## NiAl (P2₁3, cubic), (0 0 1)-oriented surface, t_film = 9.3 Å
GGA-PBE results
calculated band gap: 0.00 eV
experimental value: bulk NiAl (CsCl structure, Pm-3m): band gap 0 eV (metallic, no gap)